When zinc-blende beryllium selenide (at 5 GPa) is calculated with PBEsol, the average volume per atom is 15.9 A^3/atom.